Within DD-PBE0 on HSE06 geometries, the Cu-N pair (Cu$_{Zn}$–N$_{O}$) in ZnO (charge -1, spin 1/2, about C3v symmetry, nucleus: Zn with 1 N at 1.92 Å and 3 O at 2.01 to 2.03 Å, 3.09 Å from the atom with the most spin, mean of 3 alike) (remark: the isotropic part lacks core polarization) is found to have a ⁶⁷Zn Fermi contact parameter a of -5.29 MHz and a b(⁶⁷Zn) (hyperfine convention A∥ = a + 2b) of -0.84 MHz.
Within PBEsol on HSE06 geometries, the Zn-Zr pair (Zn$_{Al}$–Zr$_{Al}$) in alpha-Al$_{2}$O$_{3}$ (space group R-3c) (charge +1, spin 1/2, about C1 symmetry, nucleus: Zn with 5 O at 1.88 to 2.23 Å, part of the defect, 2.41 Å from the atom with the most spin) (remark: the isotropic part lacks core polarization) is found to have a ⁶⁷Zn Fermi contact parameter a of -11.4 MHz and a b(⁶⁷Zn) (hyperfine convention A∥ = a + 2b) of 5.81 MHz.
Within DD-PBE0 on HSE06 geometries, the Mg-Zn pair (Mg$_{Ga}$–Zn$_{Ga}$) in beta-Ga$_{2}$O$_{3}$ (charge -1, spin 1/2, on the Ga site with 4 O at a mean 1.84 Å and the Ga site with 6 O at a mean 2.00 Å, about C1 symmetry, nucleus: Zn with 4 O at 1.89 to 1.99 Å, part of the defect, 1.99 Å from the atom with the most spin) (remark: the isotropic part lacks core polarization) is found to have a ⁶⁷Zn Fermi contact parameter a of -12.7 MHz and a b(⁶⁷Zn) (hyperfine convention A∥ = a + 2b) of -1.51 MHz.
Within DD-PBE0 on HSE06 geometries, the N-N pair (N$_{O}$–N$_{O}$) in InGaZnO$_{4}$ (space group P2/m) (Ga and Zn ordered in rows, charge +2, spin 1, on the O site with 2 Ga and 2 Zn at a mean 1.99 Å and the O site with 3 In and 1 Zn at a mean 2.12 Å, about C1 symmetry, nucleus: Zn with 3 O at 1.96 to 2.00 Å and 1 N at 2.08 Å, 2.83 Å from the atom with the most spin) (remark: the ground state is unsure; the isotropic part lacks core polarization) is found to have a ⁶⁷Zn Fermi contact parameter a of 28.9 MHz and a b(⁶⁷Zn) (hyperfine convention A∥ = a + 2b) of 2.58 MHz.